Simulation summary

| crystal | space group | case | method | result |
|---|---|---|---|---|
| tetragonal Nb$_{2}$TaO$_{3}$ | P4/mmm | double counting: following, kelvin: 600 | PBEsol+DMFT at 600 K | magnetic ions' share of the states at the poorer edge of the gap by DMFT, taken as 0 if there is no gap or a wide band sets it 0.0 % |
| orthorhombic Al$_{6}$Hf | Cmmm | - | r²SCAN | density 4.90 g/cm³; energy above competing phases 25 meV/atom; cohesive energy 4.21 eV/atom; states at Fermi level 0.37 per eV per atom |
| orthorhombic Bi$_{2}$AlNaRb$_{2}$ | Ibam | - | r²SCAN+rVV10 | volume 35.9 Å³ per atom |
| perovskite cesium cadmium fluoride | - | gap: HSE06, wavelength: 589, thickness: 500 | r²SCAN with independent particles and HSE06's gap, at long wavelengths | long-wave refractive index by independent particles 1.57; long-wave birefringence by independent particles 0.000 |